First-principles data

Calculations on ordered Sn$_{0.5}$Ge$_{0.5}$ (C2/m, monoclinic) with DFT (PBEsol) yield a density of states within about 0.2 eV of the Fermi level of 0.444 states/eV per atom.